First-principles data

## transition state for gas-phase ligand exchange between ReF6 and TiCl4 to give ReClF5 and TiCl3F, doublet manifold, reaction step 2 of 2
ωB97X-D3(BJ) results
rhenium–fluorine distance for the bond that the reaction cleaves: 2.16 Å
Mayer bond order of the reaction's scissile Re–F bond: 0.34
titanium–chlorine distance for the bond that the reaction cleaves: 2.55 Å
Mayer bond order of the reaction's scissile Ti–Cl bond: 0.47
d(Re–Cl) for the bond formed by the reaction: 2.41 Å
Mayer bond order of the Re–Cl bond formed in the reaction: 0.73

## pre-reaction complex of the gas-phase ligand exchange ReF6 + Al(CH3)2Cl → ReClF5 + Al(CH3)2F, spin doublet
ωB97X-D3(BJ) results
rhenium–fluorine distance for the bond that the reaction cleaves: 1.90 Å
Mayer bond order of the reaction's scissile Re–F bond: 0.76
aluminum–chlorine distance for the bond that the reaction cleaves: 2.14 Å
Mayer bond order of the reaction's scissile Al–Cl bond: 1.05
d(Re–Cl) for the bond formed by the reaction: 3.95 Å
Mayer bond order of the Re–Cl bond formed in the reaction: 0.04

## ReF6 + CH3OH → Re(CH3O)F5 + HF (gas-phase protonolysis)
ωB97X-D3(BJ) results
r(Re–F) of the reacting bond in the first reactant: 1.82 Å
Mayer bond order (MBO) of the reactive Re–F bond in the first reactant: 1.07
Hirshfeld charge of Re in the first reactant: 0.92 e
R_H–O (reacting bond in reactant 2): 0.96 Å
MBO(H–O) for the reacting bond in the second reactant: 0.98